Co4Mn2SiGe [P4/mmm] by hybrid DFT (HSE06) → heat of formation -0.31 eV per atom
Rh2CoAl3 [P4/mmm] by OFR2 → magnetization M 0.06 μB per atom
C4H6I2N2Zn [Cmcm] by sX-LDA → computed minimum direct band gap 4.656 eV
CrCaBr6 [R-3] by hybrid DFT (HSE06) → heat of formation -1.23 eV per atom